DFT results

r²SCAN run on triclinic Ca16MnO32Si7 in No. 1 finished: volume = 12 Å3/atom
r²SCAN run on MgVO3 in R-3, (10-14) surface finished: VBM depth below vacuum = 4.7 eV
HSE run on tetragonal Cd4Te5Zn in No. 82 finished: enthalpy of formation = -0.6 eV atom⁻¹
r²SCAN run on orthorhombic Ge3Pd5Sc2 in No. 36, neutral vacant Sc site (VSc) finished: change in net magnetic moment per vacancy = 0.00 Bohr magnetons
r²SCAN run on orthorhombic NbO6TeTl in No. 46 finished: volume = 15 Å3/atom
r²SCAN run on trigonal MoV3W2 in No. 164 finished: volume = 14 Å3/atom
r²SCAN+rVV10 run on cubic InMgPd in No. 216 finished: density ρ = 6.53 g cm⁻³, decomposition energy ΔEd (compound minus competing phases) = 70 meV/atom, cohesive energy per atom = 3.43 eV atom⁻¹, electronic DOS g(EF) = 0.43 per eV per atom
r²SCAN run on orthorhombic NSbZr3 in No. 63 finished: enthalpy of formation = -1.2 eV atom⁻¹